DFT results

DFT-r2SCAN gives the Nb4GaB(111) surface [Cmcm] a work function of 4.46 eV.
In experiments on HfN (Fm-3m), the work function is 3.7 eV. r2SCAN+rVV10 gives the rock-salt hafnium nitride(100) surface [Fm-3m] a work function of 2.23 eV.
As measured, Sc (hcp, P63/mmc) has a work function of 3.5 eV. r2SCAN+rVV10 predicts that the (20-21) surface of hcp Sc [P63/mmc] has a work function of 3.54 eV.
DFT-r2SCAN predicts that the Fe2Pt(112) surface [I41/amd] has a work function of 4.37 eV.
DFT-r2SCAN gives the TaGeSi(2-1-11) surface [P3212] a work function of 4.37 eV.
DFT-r2SCAN gives the Fe7Ga3(11-20) surface [R-3m] a work function of 4.68 eV.
r2SCAN+rVV10 predicts that the YTc2(10-10) surface [P63/mmc] has a work function of 3.22 eV.
r2SCAN+rVV10 predicts that the Ba2Ag5Sn3(010) surface [Ibam] has a work function of 3.77 eV.
DFT-r2SCAN gives the Ti2IrAl3(11-20) surface [P63/mmc] a work function of 3.99 eV.
DFT-r2SCAN predicts that the Sr2Cu3Sn5(101) surface [Ibam] has a work function of 3.89 eV.
r2SCAN+rVV10 predicts that the PrCuGe2(111) surface [Cmcm] has a work function of 3.69 eV.
r2SCAN+rVV10 predicts that the La2O(110) surface [P4/mmm] has a work function of 2.55 eV.
DFT-r2SCAN predicts that the (310) surface of FePd4 [I4/m] has a work function of 4.74 eV.
DFT-r2SCAN predicts that the (310) surface of A15 Mo3Al [Pm-3n] has a work function of 4.36 eV.
DFT-r2SCAN predicts that the NiSnP(010) surface [P21/c] (no spin) has a work function of 4.67 eV.
DFT-r2SCAN predicts that the ordered NiGe0.125Si0.875(001) surface [P-1] (no spin) has a work function of 4.80 eV.
DFT-r2SCAN predicts that the Gd3Pt(031) surface [Pnma] has a work function of 3.41 eV.
DFT-r2SCAN gives the FeCoSi2(100) surface [P21] a work function of 4.63 eV.
DFT-r2SCAN predicts that the Ru2O5(11-1) surface [C2/c] has a work function of 6.64 eV.
DFT-r2SCAN gives the TaZn3(110) surface [Pm-3m] a work function of 4.19 eV.
DFT-PBEsol predicts that the (210) surface plane of RhAs (rhodium monoarsenide) [Pnma] has a work function of 4.96 eV.
DFT-r2SCAN predicts that the Ti5N4(10-14) surface [P-3m1] has a work function of 2.95 eV.
DFT-r2SCAN gives the SrNi2Pt3(20-21) surface [P6/mmm] a work function of 3.87 eV.
DFT-r2SCAN predicts that the (111) surface of DyPd2Sn [Fm-3m] has a work function of 4.50 eV.